Simulation summary

(111) surface of germanium with every outermost atom terminated by a single hydrogen atom, etch step (*Ge)SiHF2 → *GeF + SiHF(g) (SiHF leaving), 1.25 nm² supercell
functional: rev-vdW-DF2//r2SCAN+rVV10
remark: r2SCAN+rVV10 missed its lab check on barriers; the products lie above the transition state; the saddle covers only part of the step; the saddle may be that of another motion
activation barrier: 2.60 eV
overall barrier (largest rise from any state to a later one, desorption included): 3.31 eV

(101) α-cristobalite SiO<sub>2</sub> bearing 4.9 NH<sub>2</sub> groups per nm², etch step (*O)3Si(NH2) + HF(g) → (*O)3SiF + NH3(g) (HF replacing NH2), 1.63 nm² supercell
functional: HSE06-D3(BJ)//r2SCAN+rVV10 with a ωB97M-V cluster correction
remark: r2SCAN+rVV10 missed its lab check on barriers; the surface is metastable, as it has a lower form
activation barrier (from the adsorbed state): 0.97 eV
transition-state energy (relative to the separated reactants): 0.36 eV
reverse barrier (from the adsorbed products): 1.38 eV

(0001) surface of β-Si<sub>3</sub>N<sub>4</sub> covered with NH<sub>2</sub> (6.0 nm⁻²) and NH (6.0 nm⁻²), reaction N-Ta(NtBu)(NEt2)2* + NH3 + NH3 → N-Ta(NtBu)(NH2)(NEt2)* + HNEt2 + NH3 (co-reactant's ligand exchange; following N-H* + Ta(NtBu)(NEt2)3 → N-Ta(NtBu)(NEt2)2* + HNEt2; the grafted Ta is bonded to one NH of the surface), 1.50 nm² surface cell
functional: rev-vdW-DF2//r2SCAN+rVV10
remark: r2SCAN+rVV10 missed its lab check on barriers
activation barrier (from the adsorbed state): 1.22 eV
transition-state energy (relative to the separated reactants): 0.43 eV
reverse barrier (from the adsorbed products): 0.56 eV

Si(111), with one Cl on each top Si atom, etch step (*Si)3SiCl + H(g) → (*Si)2SiHCl + *Si• (H• breaking the Si-Si back bond), 1.15 nm² cell
functional: r2SCAN+rVV10
remark: this method missed its lab check on barriers; semilocal DFT tends to lower or remove radicals' barriers; the saddle may be that of another motion
activation barrier (from the adsorbed state): 0.22 eV
transition-state energy (relative to the separated reactants): 0.17 eV
reverse barrier: 0.75 eV
overall barrier (largest rise from any state to a later one): 0.22 eV

hydroxylated bixbyite In2O3(111), with 3.4 bridging OH per nm², reaction O-InMe2* → O-In(CH2)* + CH4 (hydrogen transfer between ligands; following O-H* + InMe3 → O-InMe2* + CH4; the grafted In is bonded to one O and one OH of the surface), 1.78 nm² cell
functional: HSE06-D3(BJ)//r2SCAN+rVV10
remark: not checked against measurements; a spin crossing wasn't calculated; charge probably enters the slab's conduction band, so it's sensitive to the k-mesh and method; its electronic state is in doubt
activation barrier: 2.51 eV
reverse barrier (from an intermediate): 0.81 eV

Si<sub>0.5</sub>Ge<sub>0.5</sub>(100) (2×1) reconstruction with one Cl on each atom of the dimers, etch step Cl(g) → Cl (on the site's own Si), with the surface's Ge-Si parted (the first reaction of Cl• near the Si-Si back bond of (*Ge)(*Si)SiCl2; once the site has reacted with 1 Cl2), surface unit cell of 1.22 nm²
functional: r2SCAN+rVV10
remark: this method missed its lab check on barriers; another bond may react more easily; includes the strain of a crowded layer; its electronic state is in doubt; one random arrangement of the alloy; semilocal DFT tends to lower or remove radicals' barriers; the etchant has already bound at the start; the saddle may be that of another motion
activation barrier (from the start of the path): 0.22 eV